InGaN2 (P-4m2), neutral In monovacancy, 32-atom supercell, -0.5% in-plane biaxial strain, (001)-oriented in the ordered crystal's frame by PBEsol0 -> total magnetic moment per cell 3 μB, maximum spin magnetic moment on a single atom 0.537 μB
Pb2ZrTiO6 (Pmm2), Bi substituting for Pb, 1 in 6 by DFT (PBE) (remark: doubtful) -> total magnetic moment per cell 0.917 μB, maximum spin magnetic moment on a single atom 0.251 μB
SnSb2Te4, Sb-site Ti in a sheet, on 1 of 8 sublattice sites by WC -> total magnetic moment per cell 0.922 μB, maximum spin magnetic moment on a single atom 0.693 μB
CsCdBr3 (P63/mmc), Ag substituting for Cd, 1 in 6 by DFT (LDA) (remark: doubtful) -> total magnetic moment per cell 1 μB
Cd3S2Te (P3m1), Te-site P, -3% biaxial strain in the (0001) plane (indexed on the ordered cell), 1 in 4 by DFT (LDA) (remark: doubtful: the moment doesn't fit the electron count, so bands are partly filled on this k-mesh) -> total magnetic moment per cell 0.555 μB, maximum spin magnetic moment on a single atom 0.084 μB
Mg2Zn2SSe3 (P3m1), S-site P, on 1 of 4 sublattice sites by DFT (PBEsol) (remark: doubtful: the moment doesn't fit the electron count, so bands are partly filled on this k-mesh) -> total magnetic moment per cell 0.778 μB, maximum spin magnetic moment on a single atom 0.196 μB
zinc-blende InP (F-43m), Ge substituting for In, 1 in 27 by DFT (PBEsol) (remark: doubtful) -> total magnetic moment per cell 0.424 μB, maximum spin magnetic moment on a single atom 0.038 μB
tetragonal SrTiO3, Ti-site Ta, on 1 of 8 sublattice sites by AM05 (remark: doubtful) -> total magnetic moment per cell 0.251 μB, maximum spin magnetic moment on a single atom 0.026 μB
GaAl3O6 (R3), neutral Al monovacancy (site 1 of 3), periodic cell with 40 atoms by DFT (PBEsol) (remark: doubtful) -> total magnetic moment per cell 3 μB
Al5GaN6 (P3m1), C substituting for N (site 6 of 6), 1 in 24 by DFT (PBEsol) (remark: doubtful: the moment doesn't fit the electron count, so bands are partly filled on this k-mesh) -> total magnetic moment per cell 0.750 μB, maximum spin magnetic moment on a single atom 0.265 μB
scheelite-type KO4I, neutral Cu at an interstitial site, periodic cell with 24 atoms by RPBE -> total magnetic moment per cell 1 μB, maximum spin magnetic moment on a single atom 0.441 μB
Ga2Al2NP3 (C2), N-site O, on 1 of 4 sublattice sites by DFT (PBE) (remark: doubtful) -> total magnetic moment per cell 0.218 μB, maximum spin magnetic moment on a single atom 0.021 μB
HfSnSi2O8 (I-4m2), neutral Si monovacancy (site 1 of 2), periodic cell with 36 atoms by RPBE -> total magnetic moment per cell 4 μB, maximum spin magnetic moment on a single atom 0.862 μB
rorisite (CaFCl), neutral Ca monovacancy, periodic cell with 48 atoms by DFT (PBE) -> total magnetic moment per cell 2 μB, maximum spin magnetic moment on a single atom 0.186 μB
GaAlO3 (R3c), neutral Ga monovacancy, periodic cell with 40 atoms by DFT (PBEsol) -> total magnetic moment per cell 2.999 μB, maximum spin magnetic moment on a single atom 0.381 μB
MnVO4 (Cmmm), Pt substituting for Mn, 1 in 4 by DFT (LDA) (remark: doubtful) -> total magnetic moment per cell 8.265 μB
TiSiO4 (F-43m), neutral Si monovacancy, periodic cell with 24 atoms by DFT (PBE) -> total magnetic moment per cell 4 μB, maximum spin magnetic moment on a single atom 0.694 μB
BiSb3Se3Te3 (Cm), neutral Sb monovacancy (site 1 of 3), periodic cell with 30 atoms by DFT (LDA) (remark: doubtful) -> total magnetic moment per cell 0.000 μB, maximum spin magnetic moment on a single atom 0.000 μB
MgCr2S4 (Fd-3m), Cr-site Pd, 12.5% Pd-doped by vdW-DF-C09 -> total magnetic moment per cell 20.09 μB, maximum spin magnetic moment on a single atom 2.894 μB
CdZn2O3 (Imm2), Zn-site Cu, on 1 of 10 sublattice sites by DFT (r2SCAN) -> total magnetic moment per cell 1 μB, maximum spin magnetic moment on a single atom 0.651 μB
Ga6Al12P3Si2As13 (P3), two solute atoms far from each other by DFT (PBE) (remark: doubtful: the moment doesn't fit the electron count, so bands are partly filled on this k-mesh) -> total magnetic moment per cell 0.789 μB, maximum spin magnetic moment on a single atom 0.044 μB
Cd4MnTe5 (I-4), neutral Cd on the Te site (next to 4 Cd), periodic cell with 30 atoms by hybrid DFT (HSE06) -> total magnetic moment per cell 13 μB, maximum spin magnetic moment on a single atom 4.416 μB
MnZn5Se6 (Pmm2), Se-site Bi (site 4 of 4), on 1 of 12 sublattice sites by optB88-vdW+U -> total magnetic moment per cell 9 μB, maximum spin magnetic moment on a single atom 4.398 μB
Mg3Zn2O5 (C2/m), Zn-site Cu, on 1 of 6 sublattice sites by DFT (PBE) -> total magnetic moment per cell 0.999 μB, maximum spin magnetic moment on a single atom 0.587 μB